crystal	space group	functional	surface energy per unit area [J m⁻²]
Sr2FeAl3O8(011)	P21, #4	DFT (r2SCAN)	1.28
Na2CN2(001)	C2/m, #12	DFT (r2SCAN)	0.41